Relaxed structures from a DFT study of the aqueous cleavage of the Si-C bond of SiF3-CH2NH2 (a cluster model of a low-k film, as made or after a plasma) by OH⁻; 3 further explicit waters

They can include metastable forms and fragments. Learned potentials proposed many of the starting structures.

The products' complex (1 C, 3 F, 11 H, 1 N, 4 O and 1 Si atoms, charge -1, singlet), relaxed in B3LYP-D4 in a continuum of water:
21
pbc="F F F"
N 0.943 -1.156 1.808
C 0.178 -1.201 3.061
Si -1.539 0.337 -0.683
F -1.538 1.916 -1.319
F -1.654 -1.271 -0.078
F -2.994 0.656 0.029
O 1.873 1.784 -1.217
O -0.156 0.653 0.17
O 0.793 0.726 -3.608
O -1.506 -0.25 -2.262
H -1.518 -1.217 -2.305
H 0.97 -2.081 1.375
H 0.586 -1.91 3.803
H -0.862 -1.488 2.845
H 0.236 -0.085 0.761
H 1.128 1.425 -0.665
H 1.781 2.747 -1.165
H 1.915 -0.902 1.994
H 1.239 1.14 -2.836
H -0.038 0.372 -3.226
H 0.161 -0.199 3.517

An intermediate (1 C, 3 F, 11 H, 1 N, 4 O and 1 Si atoms, charge -1, singlet), relaxed in B3LYP-D4 in a continuum of water:
21
pbc="F F F"
N -0.631 0.185 1.829
C -0.398 1.433 1.076
Si 1.103 1.443 -0.075
F 1.894 0.161 0.786
F 0.464 2.796 -0.933
F 2.416 2.391 0.296
O 1.119 0.562 -1.5
O -1.553 -0.093 -2.201
O -1.201 -1.729 0.056
O 1.138 -2.23 -1.275
H -1.013 -1.033 0.791
H -1.363 0.318 2.53
H -0.298 2.31 1.747
H -1.287 1.635 0.457
H -1.605 -0.718 -1.446
H 0.214 -0.087 2.334
H -0.642 0.259 -2.112
H 1.33 -0.392 -1.386
H -1.768 -2.405 0.456
H 1.779 -2.644 -0.679
H 0.303 -2.162 -0.748

The reactants' complex (1 C, 3 F, 11 H, 1 N, 4 O and 1 Si atoms, charge -1, singlet), relaxed in B3LYP-D4 in a continuum of water:
21
pbc="F F F"
N -0.897 0.056 -1.759
C -1.132 -0.83 -0.608
Si -2.18 -0.043 0.684
F -3.556 0.49 0.061
F -2.61 -1.068 1.829
F -1.562 1.236 1.406
O 0.534 -0.892 2.493
O 2.556 -0.852 -0.873
O 1.872 0.795 1.031
O 0.654 2.259 -0.842
H -1.763 0.227 -2.273
H -0.265 -0.406 -2.417
H -0.17 -1.077 -0.135
H -1.607 -1.796 -0.871
H 1.078 -0.234 1.937
H 2.251 -0.425 -1.686
H 2.311 -0.198 -0.132
H 0.618 -1.735 2.026
H 2.655 1.163 1.465
H 0.07 1.556 -1.223
H 1.144 1.776 -0.112

An intermediate (1 C, 3 F, 11 H, 1 N, 4 O and 1 Si atoms, charge -1, singlet), relaxed in B3LYP-D4 in a continuum of water:
21
pbc="F F F"
N -1.334 0.703 0.738
C 0.062 0.429 1.215
Si 1.219 -0.426 -0.105
F -0.039 -0.477 -1.331
F 2.513 -0.407 1.064
F 2.3 -1.187 -1.241
O -0.432 2.635 -1.26
O 0.702 -2.058 0.452
O -1.957 -2.141 0.54
O 1.731 1.178 -0.74
H -1.305 1.326 -0.089
H -1.915 1.157 1.452
H 0.478 1.396 1.531
H -0.033 -0.195 2.115
H 0.414 2.105 -1.14
H 1.06 -2.745 -0.127
H -0.707 2.463 -2.172
H -1.795 -0.188 0.478
H -0.956 -2.184 0.467
H 2.279 1.07 -1.53
H -2.284 -2.456 -0.315

An intermediate (1 C, 3 F, 11 H, 1 N, 4 O and 1 Si atoms, charge -1, singlet), relaxed in B3LYP-D4 in a continuum of water:
21
pbc="F F F"
N 0.018 -0.133 -1.926
C 0.79 0.935 -1.219
Si -0.071 1.625 0.345
F -0.569 3.218 0.371
F 1.504 2.218 0.843
F -1.639 1.285 -0.429
O -2.106 -1.152 1.324
O 1.506 -1.133 1.876
O -0.043 -2.302 -0.13
O -0.332 0.698 1.636
H -0.951 0.172 -2.075
H -0.02 -1.005 -1.339
H 0.959 1.753 -1.937
H 1.771 0.512 -0.969
H -1.444 -0.376 1.45
H 2.36 -0.739 1.644
H -2.771 -0.798 0.715
H 0.427 -0.38 -2.835
H 0.65 -2.001 0.505
H 0.834 -0.368 1.82
H -0.874 -2.03 0.329
